| compound | space group | functional | max. static d_eff (all polarizations parallel) [pm/V] | static powder d_eff [pm/V] |
|---|---|---|---|---|
| calcium magnesium titanium oxide (CaMgTi2O6) | R-3 | the static χ⁽²⁾, static, by perturbation theory | 0.00 | 0.00 |
| CsKCO3 | P63/mmc | the static χ⁽²⁾, static, by perturbation theory | 0.00 | 0.00 |